DFT results

vdW-DF3-opt2 gives Ca3Cu2Pb2P4 (space group R-3m) a density of 5.37 g/cm³, an energy above competing phases of -1 meV/atom and a states at Fermi level of 0.04 per eV per atom.